First-principles data

Mn-doped antipolar orthorhombic Pbca Hf$_{0.5}$Zr$_{0.5}$O$_2$ with 9.38% Mn on the cation sites and 4.69% charge-compensating O vacancies on the O sites, zero stress, one Zr$_{15}$Hf$_{14}$Mn$_3$O$_{61}$ special quasirandom structure (SQS) / r2SCAN (remark: not checked against measurements) / energy above the polar orthorhombic phase (Pca2_1) -13.3 meV per formula unit
Al substituting for Ti at the coincidence interface of C54 TiSi2(001) with two sheets of graphene, one solute atom per 0.59 nm², matched at 1:4 surface cells, rotated by 0.1°, graphene strained by -2.8% and -3.4%, with a the shortest axis and c the longest / RPBE+D4 (remark: not checked against measurements; an idealized interface, with no sites tried inside the graphene; the solute relaxes over 1 Å off that site) / solute segregation energy to the energetically preferred site from a substitutional site in bulk TiSi$_2$ (negative if bound) -2.00 eV
solid C6H16F4N2Si (SMILES C[N+]1(C)CC[N+](C)(C)[Si-2]1(F)(F)(F)F), molecular crystal, space group P21, 2 formula units per primitive cell / PBE0-D4//rev-vdW-DF2 (remark: the same calculation in rev-vdW-DF2 missed its lab check on differences between like compounds) / static sublimation energy without vibrational contributions 115.4 kJ/mol / ΔH$_{sub}$(298 K) 108.8 kJ/mol / D4 dispersion correction to the static sublimation energy 74.3 kJ/mol
interstitial H in amorphous InGaZnO4 of low density (4.75 g/cm³), 32 sampled sites that can trap electrons, Fermi level at the conduction band minimum / HISS (remark: a learned potential made the glass) / fraction of sites with stable charge state +1 69 % / fraction of sites with stable charge state -1 31 %
atomic F adsorbed on Si-terminated ZrSi2(021) (axes c < a < b) / r²SCAN+rVV10//rev-vdW-DF2 (remark: the same calculation in rev-vdW-DF2 missed its lab check on binding energies) / harmonic Gibbs free energy of adsorption at 10 Pa and 200 °C -4.26 eV / harmonic Gibbs free energy of adsorption at 10 Pa and 300 °C -4.05 eV / harmonic Gibbs free energy of adsorption at 10 Pa and 400 °C -3.84 eV
α-cristobalite SiO2(101) with 4.9 single silanols per nm², surface O atom (bonded to Si, and to Hf of the adsorbate; 0.4 Å below the adsorbate-free surface's top heavy atom) beside the adsorbed product of the step O-Hf(NEtMe)3* + O3 → O-Hf(NEtMe)2(NMeCHMe-OOOH)* (earlier: Hf(NEtMe)4 binds at O-H and loses NEtMe as HNEtMe), coverage 0.61 per nm² / r²SCAN ΔSCF on r²SCAN+rVV10 geometries (remark: its lab check passed, but had no case like this; the product may have lower forms) / O 1s XPS peak position on a binding-energy scale zeroed at the adsorbate-free surface's vacuum level and calibrated with one measured line 536.36 eV / oxygen 1s core-electron binding energy shift (ΔCEBE) from the same level in the substrate -1.61 eV / initial-state part of BE(O 1s) − BE(substrate O 1s) -0.90 eV / final-state component of the O 1s CLS (referenced to the substrate line) -0.71 eV
a free-standing (101) film of 2 cation layers cut from tetragonal (P42/nmc) HfO2, indexed on a 3.6 × 3.6 × 5.2 Å cell, with 4 × (O replaced by 2 F) on each face per 45 Å² cell / HSE06 on r²SCAN+rVV10 geometries (remark: not checked against measurements; the film left that phase as it relaxed, and what it became depends on the search; the phase may yet survive in DFT; the k-mesh can miss a band edge) / average ionization potential of the two surfaces 11.12 eV / mean electron affinity of the two faces 3.76 eV / calculated electronic band gap (counting any surface states) 7.36 eV
perovskite SrHfO3 with 1 Ga for Hf and 1 interstitial H in 8 formula units, lowest arrangement found, stress-free, space group P1, pseudocubic axes a ≤ b ≤ c, single domain at 0 K and fixed strain / LDA (remark: the same calculation in r2SCAN+rVV10 missed its lab check) / smallest eigenvalue of the static dielectric tensor 23.6 / second-largest eigenvalue of the total (electronic + ionic) dielectric tensor 25.2 / largest principal static dielectric constant 31.9
amorphous Al2O3 with 7.2 OH per nm², reaction O-H* + Ru(EtCp)2 → O-Ru(EtCp)* + EtCpH (Ru(EtCp)2 = bis(ethylcyclopentadienyl)ruthenium) at a full inhibitor layer of acetic acid (bound by AcOH + OH* → C2H3O2* + H2O; 5.4 per nm²), less one molecule per cell,, 1.11 nm² cell / HSE06-D3(BJ)//r²SCAN+rVV10 (remark: not checked against measurements; one patch of a glass that a learned potential made; the reference layer relaxed to a lower form; the slab has a lower form) / energy change of reaction from isolated reactants to adsorbed products 1.29 eV / reaction energy from the separated reactants to the separated products 1.85 eV
Ru at the coincidence interface of Cu(111) with Ta-terminated WC-type TaN(0001), one solute atom per 0.66 nm², matched at 4:3 surface cells, rotated by 30°, TaN strained by -0.6% and -0.6% / r2SCAN (remark: not checked against measurements; an idealized interface, with no sites tried inside the TaN) / E$_{seg}$ at the most favorable segregation site, relative to a substitutional site in bulk Cu (negative if bound) -1.05 eV
the reaction MoOCl4(g) → Mo(s) + 2 Cl2(g) + 1/2 O2(g) / RPBE//rev-vdW-DF2 (remark: this method missed its lab check, putting depositions too far uphill) / reaction energy (electronic) 6.66 eV / reaction Gibbs energy at 200 °C with all gaseous species at partial pressures of 1 bar 5.67 eV / reaction Gibbs energy at 300 °C with all gaseous species at partial pressures of 1 bar 5.48 eV / reaction Gibbs energy at 400 °C with all gaseous species at partial pressures of 1 bar 5.29 eV
second intermediate in the aqueous cleavage of the Si-Si bond of Si(SiH3)F2-SiH3 (a cluster model of silicon) by H2F3⁻, 3 further explicit waters, etchant at 1 mol/L, associative path; at this point: with the bond broken and a new group on the center / B3LYP-D4/C-PCM / d(Si–Si) for the bond to the leaving group 4.219 angstrom
AlN, substitutional carbon on the aluminum site, charge -2, spin 1/2, about Cs symmetry, nucleus: Al with 4 N at 1.86 to 1.90 Å, 2.95 Å from the atom with the most spin, mean of 2 alike / DD-PBE0 on HSE06 geometries (remark: this charge is never the stable one) / aluminum-27 nuclear quadrupole coupling eQV_zz/h -2.26 MHz / net spin within the atom's Voronoi cell 0.011 electrons
hexagonal La$_2$O$_3$, oxygen–lanthanum divacancy, charge -2, spin 1/2, on the O site with 4 La at a mean 2.39 Å, about Cs symmetry, nucleus: O with 6 La at 2.65 to 2.88 Å, 5.11 Å from the atom with the most spin / HSE06 / isotropic hyperfine interaction with the oxygen-17 nucleus -3.21 MHz / ¹⁷O anisotropic HFCC A$_{aniso}$ (A∥ = A$_{iso}$ + 2A_aniso) -1.31 MHz / quadrupolar coupling constant χ of oxygen-17 0.85 MHz / EFG asymmetry parameter η 0.68 / net spin within the atom's Voronoi cell 0.034 electrons / p contribution to the site's PAW-sphere spin magnetisation 0.003 electrons
Si, substitutional zinc atom adjacent to a substitutional indium atom, charge 0, spin 1/2, about Cs symmetry, nucleus: Si with 4 Si at 2.35 to 2.36 Å, 3.79 Å from the atom with the most spin, mean of 2 alike / DD-PBE0 on HSE06 geometries (remark: the cell is far too small for this state) / net spin within the atom's Voronoi cell 0.019 electrons
Al in Fm-3m, cleavage through a sheet of Bi on Al sites in the (111) plane, 3.63 Bi per nm² or 1 per 4 primitive cells of the plane, neutral cell, cut between atomic planes 2.30 Å apart / r2SCAN (remark: not checked against measurements; the guests' form in the crystal is probably only metastable) / ideal work of separation to form two relaxed surfaces 0.496 J m⁻²